Computed values

compound, system, method, N↑ − N↓ in the atom's Voronoi cell [electrons]
Si, "Ga-Fe pair (Ga_{Si}–Fe_{i}), charge +1, spin 2, about Cs symmetry, nucleus: Si with 3 Si at 2.35 to 2.37 Å, 1 Ga at 2.44 Å and 1 Fe at 2.81 Å, 2.81 Å from the atom with the most spin", DD-PBE0 on HSE06 geometries, 0.034